Calculated properties

TaZr3C4 [Pm-3m, No. 221] was studied in DFT (PBEsol) (remark: doubtful), where its energy of mixing from ZrC and TaC in the Fm-3m structure equals -14.65 meV/atom.